Computed values

- acac(ads) + HCOOH(ads) → Hacac(ads) + HCOO(ads) on Ru(10-11), Hacac: acetylacetone (enol), acac: acetylacetonate: rev-vdW-DF2 (remark: this method missed its lab check) activation barrier from the separately adsorbed reactants 0.43 eV